rhombohedral potassium niobium oxide (space group #160), -1.5% equibiaxial strain in (0001)
functional: DFT-PBEsol
remark: doubtful
harmonic mean of the directional hole effective masses: 1.445 m_e

AlBPSb (space group #156)
functional: DFT-PBE
harmonic mean of the directional hole effective masses: 0.282 m_e